DFT results

Crystal & Case & Functional & Remark & Result \\
\hline
indium zinc oxide (amorphous, 5 In per 1 Zn) & O atom (bonded to 2 In and 1 Zn at 1.89 to 2.12 Å), quenched structure 4, no defects & r²SCAN & such values missed their lab check; a learned potential made the glass & ¹⁷O quadrupolar coupling constant C_Q 6.38 MHz; η$_Q$ 0.57 \\
a-InGaZnO (In:Ga:Zn = 3:2:1) & O atom (bonded to 2 In and 1 Ga; 2.79 Å from the defect) at an O vacancy holding two H (charge +2; as one H on metal and a hydroxyl; the missing O was bonded to 1 In, 1 Ga and 1 Zn; nearest metals Zn at 1.9 Å, Ga at 1.9 Å, In at 2.3 Å, Ga at 3.3 Å and In at 3.7 Å) & LAK on r2SCAN geometries & such values missed their lab check; a learned potential made the glass & ¹⁷O quadrupolar coupling constant C_Q 4.66 MHz \\
amorphous Ga2O3 & O atom (bonded to 3 Ga at 1.84 to 2.01 Å), defect-free, quenched sample 5 & HSE06 on r2SCAN geometries & such values missed their lab check; a learned potential made the glass & ¹⁷O quadrupolar coupling constant C_Q 6.22 MHz \\
indium zinc oxide (amorphous, 2 In per 1 Zn) & O atom (bonded to 1 In and 3 Zn at 1.99 to 2.14 Å), quenched structure 4, no defects & HSE06 on r2SCAN geometries & such values missed their lab check; a learned potential made the glass & ¹⁷O quadrupolar coupling constant C_Q 5.70 MHz \\